1. scandium cobalt phosphide (Sc2CoP) (Amm2): r2SCAN meta-GGA mean spins by Hirshfeld partitioning (Co) 1.14 μB
2. Zr6CoNi intermetallic (I4/mmm): r2SCAN meta-GGA mean spins by Hirshfeld partitioning (Co) 1.43 μB
3. Sc8CoPt2 intermetallic (C2/m): r2SCAN meta-GGA mean spins by Hirshfeld partitioning (Co) 1.08 μB
4. Zr3Co2Au3 intermetallic (P-62m): r2SCAN meta-GGA mean spins by Hirshfeld partitioning (Co) 0.84 μB
5. MgCrRu2 intermetallic (P4/mmm): r2SCAN meta-GGA mean spins by Hirshfeld partitioning (Cr) 1.19 μB